DFT results

We ran r²SCAN+U on CoPO4 in Pna2_1 and found that its energy of formation is -1.89 eV per atom.
When YPd3Ga4 in P4/mmm is calculated with r2SCAN, the electrons per atom (filled shells, Y 4d) is 1.8, the band centre from the Fermi level (filled shells, Y 4d) is -2.31 eV, the electrons per atom (filled shells, Pd 4d) is 9.3, the band centre from the Fermi level (filled shells, Pd 4d) is -3.70 eV, the electrons per atom (filled shells, Ga 4s) is 1.1 and the band centre from the Fermi level (filled shells, Ga 4s) is -6.72 eV.
We ran r2SCAN on SrAgAuZn in R3m and found that its reflectance (450 nm) is 63 %, its reflectance (550 nm) is 69 %, its reflectance (633 nm) is 72 % and its reflectance (650 nm) is 73 %.
When AgNiF6 in R-3 is calculated with r²SCAN+U, the electrons per atom (filled shells, Ag 4d) is 8.9, the band centre from the valence band top (filled shells, Ag 4d) is -3.56 eV, the electrons per atom (filled shells, Ni 3d) is 7.9, the band centre from the valence band top (filled shells, Ni 3d) is -3.41 eV, the electrons per atom (filled shells, F 2p) is 5.6 and the band centre from the valence band top (filled shells, F 2p) is -3.05 eV.
We ran r2SCAN on BaSrAu2P2 in P-3m1 and found that its interband ε2 (0.5 eV) is 14, its interband ε2 (0.75 eV) is 12, its interband ε2 (1 eV) is 6.9, its interband ε2 (1.25 eV) is 5.6, its interband ε2 (1.5 eV) is 5.6 and its interband ε2 (2 eV) is 11.
We ran r2SCAN on Ti5GaGe3 in P63/mcm and found that its net moment is 0.00 μB per atom.
We ran r²SCAN+rVV10 on C24H12Cl4N4O2S8 in P-1 and found that its permittivity at 633 nm (ε1) is 5.0 and its permittivity at 633 nm (ε2) is 0.14.
When AgMnP2O7 in P2_1/c is calculated with r²SCAN+U, the electron density of states mass is 4.1 m_e, the effective density of conduction states at 300 K is 2.1e+20 per cm³, the distance to the next conduction band of its spin is 0.00 eV, the distance to the conduction bottom of the other spin is 2.24 eV, the hole mass is 4.1 m_e and the hole density of states mass is 4.2 m_e.